Computed values

Task: estimate the r2SCAN+rVV10 result for an O atom (bonded to 3 W of the surface) of reacted CO2 (split into CO (on W) and O (on W)) on W(110) (clean surface) (adsorbed at a surface density of 0.88 × 10¹⁴ per cm²) (remark: other products may be lower).
Answer: shortest O–W bond length to the surface 2.04 angstrom, largest O(adsorbate)–W(surface) bond distance 2.06 angstrom and height z (z = 0 at the top heavy atom of the adsorbate-free surface) 1.2 angstrom